Simulation summary

At the HSE06 hybrid DFT level, CoVSiGe [Pmm2, no. 25] (1 + 1 superlattice) shows a near-Fermi-level density of states (DOS, window half-width ≈ 0.4 eV) of 0.397 states/eV per atom. According to WC, InHf$_4$ [Immm, no. 71] has a near-Fermi-level density of states (DOS, window half-width ≈ 0.4 eV) of 1.056 states/eV per atom. According to HLE17, Al$_2$PtPdY$_4$ [Pmm2, no. 25] (2 + 2 superlattice) has a near-Fermi-level density of states (DOS, window half-width ≈ 0.4 eV) of 0.978 states/eV per atom. According to BEEF-vdW, Ga$_2$ZnCoSc$_4$ [R$\bar{3}$m, no. 166] has a near-Fermi-level density of states (DOS, window half-width ≈ 0.4 eV) of 0.548 states/eV per atom, a spin polarisation in the vicinity of the Fermi level of 5.81 % and a largest local spin magnetic moment μ$_{spin}$ of 1.103 μB. According to DFT-LDA, ZnCo$_4$Hf [F$\bar{4}$3m, no. 216] has a near-Fermi-level density of states (DOS, window half-width ≈ 0.4 eV) of 1.282 states/eV per atom, a spin polarisation in the vicinity of the Fermi level of -39.82 % and a largest local spin magnetic moment μ$_{spin}$ of 0.712 μB. At the BLYP level, PtNiNb [Pmmm, no. 47] (1 + 1 superlattice) shows a near-Fermi-level density of states (DOS, window half-width ≈ 0.4 eV) of 0.769 states/eV per atom. According to MS0, D022 TiAl3 [I4/mmm] has a near-Fermi-level density of states (DOS, window half-width ≈ 0.4 eV) of 0.443 states/eV per atom. According to r2SCAN meta-GGA, MnFe3PdNi [Pm] has a near-Fermi-level density of states (DOS, window half-width ≈ 0.4 eV) of 0.710 states/eV per atom, a spin polarisation in the vicinity of the Fermi level of -56.03 % and a largest local spin magnetic moment μ$_{spin}$ of 3.336 μB.